ZrGaGe(151) surface (Cmcm) by r2SCAN meta-GGA => specific surface energy 1.2 J/m²
Nb5In2 (C2/m) by r2SCAN meta-GGA => shear elastic modulus 54 GPa, elastic modulus (E) 145 GPa